## Tl2HfBr4F2 [C2/m]
r2SCAN+rVV10 results
volume: 26.5 Å³/atom